Calculated properties

At the optB88-vdW level, NaAuC2N2 (No. 148) (at 5 GPa) (remark: doubtful) shows a hole effective mass m_h* harmonically averaged over directions of 0.165 m_e.
At the PBE level, Sn2WO5 (No. 12) shows a hole effective mass m_h* harmonically averaged over directions of 1.753 m_e.
According to GFN1-xTB (tight binding), WMoS3Se (Cm) (-1% biaxial strain in the (100) plane) has a hole effective mass m_h* harmonically averaged over directions of 1.551 m_e.
According to LDA, W3MoO12 (P4mm) (at 16 GPa) (remark: doubtful: the gap is so narrow that the bands may be inverted) has a hole effective mass m_h* harmonically averaged over directions of 1.546 m_e.
According to GFN1-xTB (tight binding), AlB6N7 (No. 42) has a hole effective mass m_h* harmonically averaged over directions of 1.857 m_e.
According to PBEsol, GeO2 (Pnma) (remark: doubtful) has a hole effective mass m_h* harmonically averaged over directions of 3.506 m_e.
At the PBE level, Cd5Zn3Se8 (No. 8) shows a hole effective mass m_h* harmonically averaged over directions of 0.185 m_e.
According to PBEsol, Hf3Ti3N4O6 (No. 8) (biaxial ε_∥ = -1.2%, (001) plane) has a hole effective mass m_h* harmonically averaged over directions of 1.504 m_e, an E_strained − E_unstrained of 4.971 meV atom⁻¹ and an average in-plane stress (tensile positive) of -5.147 GPa.
According to PBEsol, layered alpha-lithium aluminum oxide (biaxial ε_∥ = +1.5%, (0001) plane) has a hole effective mass m_h* harmonically averaged over directions of 1.753 m_e, an E_strained − E_unstrained of 5.020 meV atom⁻¹ and an average in-plane stress (tensile positive) of 6.972 GPa.
At the LDA level, elpasolite CLLC (shear strain of +2.25% between the [001] and [110] directions) (remark: doubtful) shows a hole effective mass m_h* harmonically averaged over directions of 1.724 m_e.
At the r2SCAN level, Al4PSb3 (No. 25) shows a hole effective mass m_h* harmonically averaged over directions of 0.334 m_e.
According to PBE, HgGeSe2 (No. 31) (remark: doubtful: it relaxed to a cell whose proportions differ from the given one's by over 8%) has a hole effective mass m_h* harmonically averaged over directions of 1.048 m_e.
According to mBJ, YNbO4 (P-4m2) has a hole effective mass m_h* harmonically averaged over directions of 1.545 m_e.
At the PBEsol+D3(BJ) level, Mg3CdZn4O8 (No. 6) shows a hole effective mass m_h* harmonically averaged over directions of 0.675 m_e.
According to PBE, BaCaHf2O6 (No. 123) (remark: doubtful) has a hole effective mass m_h* harmonically averaged over directions of 1.248 m_e.
At the rev-vdW-DF2 level, W3MoTe8 (No. 187) (uniaxial [11-20] strain of -1.2%) shows a hole effective mass m_h* harmonically averaged over directions of 0.525 m_e, an E_strained − E_unstrained of 1.520 meV atom⁻¹ and a tension-positive uniaxial stress of -1.583 GPa.
At the PBEsol level, thiogallate-type cadmium thioaluminate (remark: doubtful) shows a hole effective mass m_h* harmonically averaged over directions of 1.990 m_e.
According to r2SCAN, Mn2SeSO8 (No. 38) (biaxial ε_∥ = +1%, (001) plane) has a hole effective mass m_h* harmonically averaged over directions of 1.240 m_e, a highest spin moment of any atom of 4.582 Bohr magnetons, an E_strained − E_unstrained of 0.850 meV atom⁻¹ and an average in-plane stress (tensile positive) of 1.394 GPa.
According to PBEsol, scandia (No. 167) (remark: doubtful) has a hole effective mass m_h* harmonically averaged over directions of 1.329 m_e.
At the RPBE level, GaAlSb2 (No. 8) (shear strain of +4.5% between the [100] and [010] directions) shows a hole effective mass m_h* harmonically averaged over directions of 0.082 m_e.
According to PBE, Mg5ZnO6 (C2/m) has a hole effective mass m_h* harmonically averaged over directions of 1.711 m_e.
According to PBE, Cs4TiSnI12 (No. 166) (remark: doubtful) has a hole effective mass m_h* harmonically averaged over directions of 1.055 m_e.
At the PBEsol level, Ga2Al2SbAs3 (No. 42) (shear strain of +5.4% between the [001] and [010] directions) shows a hole effective mass m_h* harmonically averaged over directions of 0.121 m_e, an E_strained − E_unstrained of 10.51 meV atom⁻¹ and a shearing stress of 2.557 GPa.
According to LDA, MgCd4Se2Te3 (No. 119) (uniaxial [110] strain of -1.5%) has a hole effective mass m_h* harmonically averaged over directions of 0.177 m_e, an E_strained − E_unstrained of 0.590 meV atom⁻¹ and a tension-positive uniaxial stress of -0.400 GPa.